monoclinic InGaZnO₄ [P2/m, monoclinic], Ga interstitial, cation-ordered cell, M = 0 μB at charge +3, M = 1 μB at charge +2, metastable structure in charge state +3; DD-r²SCAN (remark: the same atoms are lower as another defect; one charge is never the lowest (negative U)); generalised configuration coordinate offset ΔQ between the +3 and +2 charge states 2.59 amu^½ Å; maximum displacement of any atom between the q = +3 and q = +2 geometries 0.21 Å
polar orthorhombic (Pca21) Hf₀.₅Zr₀.₅O₂ with Ga on 12.5% of the cation sites and Nb on 12.5% of the cation sites, zero external stress, random alloy modelled by one Hf₁₂Zr₁₂Ga₄Nb₄O₆₄ SQS; r²SCAN+rVV10 (remark: not checked against measurements); lattice parameter a 5.274 Å; cell length b 4.979 Å; c-axis lattice parameter 5.026 Å
AlCl₃ precursor or reactant on an unpassivated monoclinic ZrO₂(1̄11) surface, coverage 0.75 per nm², reacted: split into AlCl2 (on O and Zr) and Cl (on Zr), 1 Al-Cl bond opened; rev-vdW-DF2//r²SCAN+rVV10 (remark: not checked against measurements; counts from the monomer, though the vapour can be largely dimers; other products may be lower); reaction energy for chemisorption from the gas, with reaction at the surface (negative = exothermic) -3.08 eV
a 4-atom Co cluster on bare RuO2(110), lowest heaped or upright form; GGA-PBEsol (remark: the slab's magnetism may be an artefact); min. d(Co–Co), intracluster 2.19 Å; closest contact with a surface O atom 1.83 Å; Bader charge transfer from the cluster to the support (positive when the cluster loses electrons) 1.68 e; net spin magnetization of the cluster by Hirshfeld partitioning 7.7 Bohr magnetons; binding energy of the cluster to the surface, relative to the free cluster in the same frozen geometry (positive if bound) 8.92 eV
bare Ru(0001) surface, reaction [C2H3O2]* + AlMe2(OiPr) → Me* + [C2H3O2]AlMe(OiPr)* (AlMe2(OiPr) = isopropoxodimethylaluminium) at a full inhibitor layer of acetic acid (bound by AcOH → C2H3O2* + ½ H2; 7.6 per nm²), 1.57 nm² supercell; r²SCAN+rVV10; reacting Al-O distance at the transition state 2.59 Å; reacting Al-C distance at the transition state 2.40 Å; reacting C-Ru distance at the transition state 3.33 Å; reacting O-Ru distance at the transition state 2.44 Å
amorphous In-Ga-Zn-O (In:Ga:Zn = 2:1:1), Ga atom (bonded to 4 O at 1.82 to 1.94 Å), defect-free quenched configuration #5; HSE06 on r²SCAN geometries (remark: such values missed their lab check; a learned potential made the glass); ⁷¹Ga quadrupolar coupling constant C_Q -21.9 MHz
bare W(110) versus amorphous Si3N4 with 4.3 NH2 and 4.3 NH per nm², initial uptake of bis(cyclopentadienyl)dihydridomolybdenum after the inhibitor (dimethylamino)trimethylsilane (100 Pa; a layer with a one-molecule gap in each cell wherever it stays), precursor at 10 Pa; transition-state theory on r²SCAN+rVV10 (no better than guessing on published processes) (remark: this method missed its lab check on sticking probabilities; first steps on ideal surfaces, not a film's selectivity; one patch of a glass that a learned potential made; the slab has a lower form; this approach missed its lab check on selectivity; uptake on W(110) may be too high); log10 of the uptake selectivity for W(110) over Si₃N₄ (ratio of rates) at 150 °C 21.8; log10 of the uptake selectivity for W(110) over Si₃N₄ (ratio of rates) at 250 °C 18.7; log10 of the uptake selectivity for W(110) over Si₃N₄ (ratio of rates) at 350 °C 16.6
adsorbate-free Si(001)-(2×1), reaction SiH4(g) → SiH3* + H* (dissociative adsorption; SiH3 goes to the Ge atom and H to the Si atom) at the two atoms of one dimer (bare Si and bare Ge), 2.36 nm² surface cell; transition-state theory on rev-vdW-DF2//r²SCAN+rVV10 (remark: r2SCAN+rVV10 missed its lab check on barriers); log10(k/s⁻¹) from the adsorbed state at 800 °C 10.4; log10(k/s⁻¹) from the adsorbed state at 1000 °C 10.8
fluorite CaF₂, vanadium dopant on a Ca site, at the chemical-potential limit giving the lowest formation energy, Δμ(V) = 0 eV, Δμ(Ca) = -3.54 eV (elemental references); r²SCAN with HSE06 band edges (remark: not checked against measurements); ΔEf(q = +2) with the Fermi energy at the VBM -7.08 eV; ΔEf(q = +1) with the Fermi energy at the VBM -4.85 eV; ΔEf(q = 0) with the Fermi energy at the VBM 0.78 eV; ΔEf(q = -1) with the Fermi energy at the VBM 9.42 eV; ΔEf(q = -2) with the Fermi energy at the VBM 18.78 eV; ΔHf (EF = E_VBM + Eg/2) -0.13 eV
decomposition of adsorbed SiIOCH(CH₂N(CH₃)₂)(CH₃) to adsorbed SiOCH(CH₂N(CH₃)₂)(CH₃) and adsorbed I over Ni-terminated δ-Ni₂Si(100) (indexed with b < a < c); RPBE//rev-vdW-DF2 (remark: the saddle is mainly another motion than the bond's breaking); intrinsic activation energy of the surface step, from the adsorbed reactant 0.23 eV
gas-phase dissociative attachment (e + SnF₂(NH₂)₂ → NH₂⁻ + SnF₂(NH₂)); B2GP-PLYP-D3(BJ)//ωB97X-D3(BJ) (remark: not checked against measurements); thermodynamic threshold (T = 0 K) 2.40 eV
amorphous indium-gallium oxide (1:2 In:Ga), In atom (neighbours O at 2.14, 2.16, 2.20, 2.35 and 2.54 Å; nearest metal In at 3.05 Å; 2.26 Å from the defect) with the most spin in its sphere at an O vacancy (charge +1; the missing O was bonded to 4 In; nearest metals In at 2.2 Å, In at 2.3 Å, In at 2.3 Å, Ga at 3.3 Å and Ga at 3.6 Å); LAK on r²SCAN geometries (remark: a learned potential made the glass; it may ionize in a larger cell; this form is never the stable one in HSE06); s-like net spin within the atom's PAW radius 0.082 electrons; atomic p spin population (PAW sphere) 0.035 electrons; spin-up minus spin-down d occupation in the atom's PAW sphere 0.009 electrons
electron-induced heterolytic cleavage InH₃(PH₃) → InH₂(PH₃)⁺ + H⁻ in the gas phase; B2GP-PLYP-D3(BJ)//ωB97X-D3(BJ) (remark: not checked against measurements); thermodynamic threshold (T = 0 K) 8.28 eV
amorphous In-Ga-Zn-O (In:Ga:Zn = 5:1:3), O atom (neighbours Ga at 1.82 Å (which has 3 O), In at 2.08 Å (5 O), In at 2.19 Å (6 O); 2.92 Å from the defect) at an O vacancy (charge +1; the missing O was bonded to 1 In, 1 Ga and 1 Zn; nearest metals Ga at 1.6 Å, Zn at 1.7 Å, In at 2.3 Å, Zn at 3.4 Å and In at 3.5 Å); r²SCAN (remark: not checked against measurements; a learned potential made the glass; it may ionize in a larger cell; this form is never the stable one in HSE06); isotropic hyperfine interaction constant of the ¹⁷O nucleus -54.2 MHz; ¹⁷O hyperfine tensor eigenvalue closest to zero -42.1 MHz; principal ¹⁷O HFCC (middle in magnitude) -42.5 MHz; ¹⁷O hyperfine principal value (largest in magnitude) -77.9 MHz
gaseous OH, name: hydroxyl radical; CCSD(T)//ωB97X-D3(BJ); adiabatic electron affinity 1.78 eV
a-Si₃N₄ with 4.3 NH₂/nm² and 4.3 NH/nm², dichlorobis(cyclopentadienyl)hafnium adsorbed on a full inhibitor layer of acetylacetone (enol) (bound by Hacac + NH2* → C5H7O2* + NH3; 3.4 per nm²), less one molecule per cell,, 1.16 nm² supercell; r²SCAN+rVV10 (remark: one patch of a glass that a learned potential made; the slab has a lower form); shortest distance from the molecule's Cl to the surface's H 2.59 Å; elevation of the precursor's Hf above the highest non-hydrogen atom of the undisturbed layer 1.1 Å; net Bader charge of the adsorbed molecule 0.00 e
dissociative ionization of gaseous RuF₃Cl into RuF₃ + Cl⁺ + 2 e⁻ by electron impact; B2GP-PLYP-D3(BJ)//ωB97X-D3(BJ) (remark: not checked against measurements; a ground state's spin is unsure); thermodynamic threshold (T = 0 K) 15.29 eV
the reaction Pt(CH3)2(cod)* + H* → Pt(CH3)(cod)* + CH4* on Si-terminated PtSi(011) (axes b < a < c), cod: 1,5-cyclooctadiene; rev-vdW-DF2; Pt-C separation at the saddle point for the dissociating bond 2.24 Å; dTS(C-H), forming bond 1.78 Å; ν‡ (magnitude of the imaginary frequency, fixed slab) 785 cm^-1; net Bader charge of the adsorbate at the transition state -0.92 e; ZPE correction to Ea,fwd 0.00 eV
amorphous In-Ga-Zn-O (In:Ga:Zn = 2:2:1), O atom (bonded to 3 In and 1 Ga; 3.91 Å from the defect) at interstitial H (charge +1; as a hydroxyl; nearest metals In at 2.3 Å, Ga at 2.6 Å, In at 2.6 Å, In at 2.7 Å and Ga at 2.9 Å); LAK on r²SCAN geometries (remark: such values missed their lab check; a learned potential made the glass); nuclear quadrupole coupling constant C_Q of ¹⁷O -1.39 MHz
monoclinic Ga₂O₃, Te dopant on an O site, O site, CN = 3 (Ga), d_avg = 1.91 Å, M = 0 μB (q = +2), 1 μB (q = +1); HSE06 (remark: one charge is never the lowest (negative U)); generalised configuration coordinate offset ΔQ between the +2 and +1 charge states 4.74 amu^½ Å; maximum displacement of any atom between the q = +2 and q = +1 geometries 0.60 Å
monoclinic HfO₂, Au dopant on a Hf site, charge -2, spin 1/2, about C1 symmetry, nucleus: Au with 4 O at 2.06 to 2.23 Å, part of the defect and with the most spin; HSE06 (remark: transition-metal guests' couplings missed their lab check; the orbital term is left out, and may be large); smallest-magnitude principal value of the ¹⁹⁷Au hyperfine tensor -169 MHz; principal component of the ¹⁹⁷Au HFC tensor with the middle absolute value -179 MHz; A(¹⁹⁷Au) principal value (largest in magnitude) -252 MHz; core-polarization part of the isotropic ¹⁹⁷Au hyperfine coupling -101 MHz
an adlayer of atomic B on W(110), 1.14 nm² cell; rev-vdW-DF2; work function Φ at 0.9 nm⁻² 5.12 eV; average Bader charge per adsorbate at a coverage of 0.9 nm⁻² -0.75 e; work function Φ at 5.3 nm⁻² 5.35 eV; average Bader charge per adsorbate at a coverage of 5.3 nm⁻² -0.43 e; work function Φ at 7.9 nm⁻² 5.03 eV; average Bader charge per adsorbate at a coverage of 7.9 nm⁻² -0.36 e
Co [P63/mmc], cleavage through a sheet of Sc on Co sites in the (0001) plane, 4.78 Sc per nm² or 1 per 4 primitive cells of the plane, neutral cell, cut between atomic planes 1.98 Å apart; r²SCAN+rVV10 on rescaled PBEsol geometries (remark: not checked against measurements); change in unrelaxed cleavage energy per Sc atom with respect to the pristine crystal -0.37 eV; critical cleavage stress σc for rigid separation, estimated at the PBEsol peak-stress opening 33.0 GPa; relative change in maximum cleavage stress compared with the pristine crystal, estimated at the PBEsol peak-stress separation -10.5 %
orthorhombic Sc₃As₂ [Pnma, orthorhombic], r2SCAN cell and atomic positions, with c > a > b; LAK + Boltzmann transport with a constant relaxation time (remark: the same calculation in r2SCAN missed its lab check on Hall coefficients for a constant mean free path; the mean Hall coefficient's sign depends on the scattering that is assumed; so anisotropic that a polycrystal's value can lie far from the mean); ordinary RH at 295 K (H ∥ a, low-field limit, negative if electron-like) -1.37 ×10⁻¹⁰ m³/C; normal Hall coefficient at 295 K (low field along b, negative for n-type conduction) 16.7 ×10⁻¹⁰ m³/C; normal Hall coefficient at 295 K in a weak magnetic field parallel to c (negative for n-type conduction) -0.625 ×10⁻¹⁰ m³/C; directional mean of the ordinary Hall coefficient for ωcτ ≪ 1 at 295 K (RH < 0 for electrons) 4.90 ×10⁻¹⁰ m³/C